DFT results

r2SCAN run on Fe3Co3Si2 (space group Pn-3m) finished: volume = 10.8 Å3/atom
optB86b-vdW run on Cs3TlTeS (space group P21/m) finished: volume = 40.8 Å3/atom
r2SCAN+rVV10 run on Fe2TeO5 (space group P21) finished: volume = 12.1 Å3/atom
HSE06 run on BaSeO3 (barium selenite) (space group Fm-3m, No. 225) finished: volume = 26.3 Å3/atom
r2SCAN run on AlCoPr2O6 (space group C2/m, No. 12) finished: volume = 10.8 Å3/atom
PBE run on Cu5LaS4 (space group P2/m, No. 10) finished: volume = 18.1 Å3/atom
r2SCAN run on Ru3NpB2 (space group P6/mmm, No. 191) finished: volume = 13.0 Å3/atom
r2SCAN run on Sn2Ni2Ba (space group I4/mmm, No. 139) finished: volume = 23.4 Å3/atom
r2SCAN run on In2Ir3Li3 (space group Pn-3m, No. 224), treated as non-magnetic finished: volume = 14.9 Å3/atom
r2SCAN run on MnSb2 (space group I4/mcm) finished: volume = 22.3 Å3/atom
r2SCAN run on K3P7S19 (space group P1, No. 1) finished: volume = 25.5 Å3/atom
PBE run on ErOBr (space group P4/nmm, No. 129) finished: volume = 22.9 Å3/atom